Simulation summary

formula, symmetry, case, functional, result
CsPbBr₃, No. 63, -, DFT (LDA), theoretical band gap 2.4 eV
In₂SnGeTe₄, No. 10, "neutral tin-on-germanium antisite defect, calculated in a cell of 32 atoms", DFT-PBEsol, DOS within ~0.4 eV of EF 0.414 states/eV per atom
(010)-oriented Sc₂Se₃ surface, No. 11, 3.8 Å thick layer, mBEEF, ionisation energy 6.5 eV
Hf₃TiSe₄Te₄, No. 156, "neutral titanium-on-tellurium antisite defect (site 2 of 4), calculated in a cell of 36 atoms", r2SCAN+D3(BJ), DOS within ~0.4 eV of EF 0.446 states/eV per atom
(110)-oriented Mg₅Ni surface, No. 123, 8.8 Å thick layer, r2SCAN+rVV10, electron work function 3.8 eV
NiBi₂O₆, No. 136, "substitutional chlorine impurity at the oxygen site (next to 1 Ni), 1 of 24 replaced", r2SCAN+rVV10, DOS within ~0.4 eV of EF 0.091 states/eV per atom; spin polarization P close to the Fermi level -18.19 %; net spin magnetic moment per cell 7.952 Bohr magnetons; highest spin moment of any atom 1.655 Bohr magnetons
RbSe₃, No. 2, -, DFT-r2SCAN, hole effective mass (harmonic mean over directions) 1.662 m0
Ta₁₃Cr₃, No. 38, "neutral vacancy on the tantalum sublattice (site 3 of 7), 32-site supercell, μ_Ta at the Ta-rich limit", DFT-r2SCAN, formation energy E_f 3.3 eV
SrMg2P2O8, P-3, "(10-11) surface, 3.9 Å film", SevenNet-0 (machine-learned potential), γ_surf 0.5 J/m2
Zn₂Si₂PSb₂As, No. 5, -, DFT-PBEsol, hole effective mass (harmonic mean over directions) 0.131 m0; G_VRH 38.09 GPa; Hill-averaged Young's modulus 96.16 GPa; maximum zone-centre phonon frequency ω_max of the modelled cell 421.2 1/cm; mixing enthalpy with respect to C2 Zn₂Si₂PAs₃ and C2 Zn₂Si₂PSb₃ 30.61 meV atom⁻¹; Poisson's ratio νH in the Hill approximation 0.262
SrMgPt₂Zn, No. 119, "substitutional calcium impurity at the strontium site, 1 of 5 replaced", r2SCAN+SOC, DOS within ~0.4 eV of EF 0.339 states/eV per atom
Ti2RhC, R-3m, "(11-20) surface, 7.4 Å film", DFT-r2SCAN, γ_surf 2.5 J/m2